Simulation summary

Q: What does LDA give for AlGaAsSb (No. 6)?
A: The energy of mixing from Ga2AsSb and Al2AsSb in the P3m1 structure is 3.813 meV/atom.

Task: estimate the LDA result for AlGa7As4Sb4 (P3m1).
Answer: energy of mixing from Ga2AsSb and Al2AsSb in the P3m1 structure 6.516 meV/atom